Computed values

Q: What does r²SCAN+rVV10 on rescaled r²SCAN geometries give for H trapped at a vacancy of C in Mo2C (Pbcn) (H next to 6 Mo) (remark: not checked against measurements)?
A: The binding energy of interstitial hydrogen to the vacancy excluding ZPE (positive for attraction) is 0.65 eV and the zero-point-corrected vacancy binding energy E<sub>bind</sub> of interstitial H (ZPE from r2SCAN, positive when binding is favorable) is 0.63 eV.

Q: What does RPBE on rescaled r²SCAN geometries give for H bound to the Al vacancy in hexagonal V<sub>2</sub>AlC (vanadium aluminium carbide) (P6<sub>3</sub>/mmc, no. 194) (H coordinated by 3 V) (remark: not checked against measurements)?
A: The binding energy of interstitial hydrogen to the vacancy excluding ZPE (positive for attraction) is 1.03 eV and the zero-point-corrected vacancy binding energy E<sub>bind</sub> of interstitial H (ZPE from r2SCAN, positive when binding is favorable) is 1.00 eV.